First-principles data

Task: estimate the r²SCAN+U result for CeZrV₂O₆ (#146).
Answer: avg. Bader charge (Ce) 2.10 e, avg. Bader charge (Zr) 2.61 e, avg. Bader charge (V) 1.75 e and avg. Bader charge (O) -1.37 e